{"compound": "Sn2AsTe", "space_group": "R3m", "method": "HSE06", "computed bandgap [eV]": 0.0}
{"compound": "Al2Te3 (010)", "space_group": "Cc", "system": "slab thickness = 12.7 Å", "method": "rev-vdW-DF2", "remark": "doubtful: it includes the strain energy of another functional's geometry", "specific surface energy [J/m2]": 0.4}
{"compound": "Co2PdPtNi8", "space_group": "C2/m", "method": "HSE06", "net magnetic moment μ [μ_B/atom]": 1.0}
{"compound": "CaPtN", "space_group": "P42/mmc", "system": "neutral point defect N_{i}, 24-atom supercell", "method": "LDA", "mean density of states in a window of roughly ±0.4 eV centred on E_F [states/eV per atom]": 0.337}
{"compound": "Ag3PSe4", "space_group": "Pmn21", "system": "point defect Si_{Se} (site 1 of 3), with 6.25% silicon", "method": "HSE06", "computed largest eigenvalue gap in the neighborhood of the Fermi level [eV]": 0.960, "computed occupied-unoccupied gap [eV]": 0.960}
{"compound": "TiRuAl2", "space_group": "F-43m", "system": "neutral point defect Ru_{Al} (next to 4 Al and 4 Ru), 32-atom supercell", "method": "r2SCAN", "avg. 1NN radial relaxation around the defect (+ outward, − inward) [angstrom]": 0.000, "displacement d_max of the most displaced host atom [angstrom]": 0.056}
{"compound": "Sr2PdAuIn4", "space_group": "Amm2", "method": "MACE-MPA-0 (machine-learned potential)", "formation energy per atom [eV atom⁻¹]": -0.6}
{"compound": "In2AlAs3 (110)", "space_group": "C2221", "system": "slab thickness = 5.6 Å", "method": "HISS", "remark": "doubtful: the cells may differ in a second way, such as a distortion that only some of them made, so their differences needn't come from the stated change", "computed bandgap [eV]": 1.0}
{"compound": "rhombohedral Bi", "space_group": "R-3m", "system": "Ni substituting for Bi, 1 in 32", "method": "HSE06", "mean density of states in a window of roughly ±0.4 eV centred on E_F [states/eV per atom]": 0.255}
{"compound": "IrNi3Se8", "space_group": "P-3m1", "system": "atomically thin sheet, number of layers: 2", "method": "vdW-DF-cx", "computed bandgap [eV]": 0.0}
{"compound": "MnHgTe2", "space_group": "R-3m", "system": "Ga substituting for Hg, 1 in 7", "method": "LDA", "mean density of states in a window of roughly ±0.4 eV centred on E_F [states/eV per atom]": 0.437, "spin polarization near the Fermi level [%]": 21.06, "net spin magnetization integrated over the cell [μB]": 23.75, "maximum atom-resolved spin moment [μB]": 3.764}
{"compound": "anatase HfO2 (110)", "system": "slab thickness = 7.0 Å", "method": "r2SCAN", "average nearest-neighbor distance [angstrom]": 1.978, "film thickness t from the outermost nuclear positions [angstrom]": 5.823, "closest atom–atom distance [angstrom]": 1.921}